Simulation summary

With r²SCAN, we obtain for defect complex V_O + 2 H near the heterointerface of an amorphous Al$_{2}$O$_{3}$ film on amorphous InGaZn$_{4}$O$_{7}$ (2.2 angstroms inside the InGaZn$_{4}$O$_{7}$ (amorphous) from interface 1) (remark: one site in one model; not checked against measurements) an energy gained by binding 2 separate interstitial H atoms from 6.9 Å into a-InGaZn$_{4}$O$_{7}$ (positive if bound), E$_{F}$ at the bottom of the a-InGaZn$_{4}$O$_{7}$ conduction band of -0.89 eV.